DFT results

| Compound | Space group | System | Theory | Remark | Result | experiment |
|---|---|---|---|---|---|---|
| C2Mo3N4Ti3 | P-3m1 | on the lattice of Hf3Mo3C2N4 | DFT-PBEsol | - | density of states within about 0.4 eV of the Fermi level 0.518 states/eV per atom | - |
| zincblende aluminium nitride | - | +0.75% uniaxial strain along [111] | PBEsol+D3(BJ) | - | energy relative to the unstrained cell 0.743 meV/atom; uniaxial stress, positive in tension 3.024 GPa | - |
| CNNbW | Pmn21 | - | PET-MAD-S 1.6 (machine-learned potential) | - | energy of formation -0.64 eV/atom | - |
| PtSe4V | P2/m | - | WC | doubtful: it includes the strain energy of another functional's geometry | energy of formation -0.47 eV/atom | - |
| ordered TiSi0.5Ge1.5 | C222 | -2% biaxial strain in the (001) plane | MACE-MPA-0 (machine-learned potential) | - | energy relative to the unstrained cell 11.27 meV/atom; mean in-plane stress, positive in tension -6.054 GPa | - |
| GaInO3 | R3c | - | DFT-r2SCAN | - | calculated band gap 2.38 eV | GaInO3 (β-Ga2O3 type, C2/m): band gap 3.3 eV (approximate) |
| GeSi3C6 | R3m | - | rev-vdW-DF2 | - | volume 10.2 Å³/atom | - |
| MnGeO3 | R3c | -2.4% biaxial strain in the (0001) plane | DFT-PBE | - | calculated band gap 0.00 eV | - |